With HSE06, we obtain for Cu3 O6 Ta1 Zn2 in C2/m a computed E_gap of 2.95 eV.